Simulation summary

the gas-phase dissociation P(CF3)2 → P(CF3) + CF3 by PBE0-D3(BJ)//ωB97X-D3(BJ) (remark: not checked against measurements) → BDE(0 K) 2.66 eV
amorphous In-Ga-O with In:Ga = 3:1, O atom (neighbours Ga at 1.86 Å (which has 4 O), In at 2.13 Å (5 O), In at 2.21 Å (5 O); 2.43 Å from the defect) at an O vacancy (charge +2; the missing O was bonded to 3 In and 1 Ga; nearest metals In at 2.2 Å, Ga at 2.3 Å, In at 2.3 Å, In at 2.8 Å and Ga at 3.1 Å) by HSE06 on r2SCAN geometries (remark: such values missed their lab check; a learned potential made the glass; the sign means little, as η is near 1) → ¹⁷O quadrupole coupling C_Q (eQV_zz/h) 4.73 MHz, quadrupolar asymmetry parameter ηQ 0.99
hexagonal Si3N4 [P63/m, No. 176], β-Si3N4-type structure, in shear on (11-20) along [0001], other stresses relaxed by DFT-r2SCAN (remark: not checked against measurements; the crystal gives way abruptly) → γ_eng at τ_peak 28 %
CHF3 adsorbed on bare Rh(111), coverage 1.01 per nm², intact by r2SCAN+rVV10 → E_def,surf 0.00 eV, adsorbate strain energy (distortion/interaction analysis) 0.00 eV, interaction term of the adsorption energy, with adsorbate and surface in their deformed geometries -0.30 eV, non-local van der Waals contribution to the adsorption energy -0.20 eV, adsorption-induced change in zero-point energy 0.01 eV, maximum harmonic frequency of the adsorbate 3047 cm⁻¹
N_O in amorphous In-Ga-Zn-O (In:Ga:Zn = 1:1:2), at an O site originally bonded to Ga at 1.92 Å, Zn at 1.94 Å, Zn at 2.03 Å, In at 2.20 Å by DFT-r2SCAN (remark: a learned potential made the glass; not checked against measurements, and a related check on crystals missed; the RPA puts such levels lower in energy; one site in one model) → E_CBM - E(1-/1+) 0.77 eV
m-HfO2, Mo atom occupying a Hf lattice site (Mo_{Hf}), net spin 0 μB at charge +2 and 1 μB at charge +1 by HISS (remark: the host also self-traps holes; such values missed their lab check) → emission FWHM at 0 K for hole capture in charge state +1 0.53 eV
reaction Ti(N(CH3)2)2Cl2* → Ti(N(CH3)2)Cl2* + N(CH3)2* on Si-terminated C54-TiSi2(111) precovered with 17.6 Si per nm², 1.36 nm² cell by harmonic transition-state theory on RPBE//rev-vdW-DF2 (remark: the surface itself rearranges; the layer rearranges into a lower form than its reference; the layer has a lower arrangement that the search missed; the saddle has no imaginary mode on a rigid slab; counts from the reactant's rearranged layer; the search may have missed a lower arrangement of the layer; DFT didn't follow the whole path) → log10(k_rev/s⁻¹) at 300 °C, per site at unit coverages 3.4
the gas-phase reaction Si3H8 → Si(SiH3)2 + H2 by r2SCAN-D4//PBE0-D3(BJ) → enthalpy change of the reaction at 298 K 237.7 kJ/mol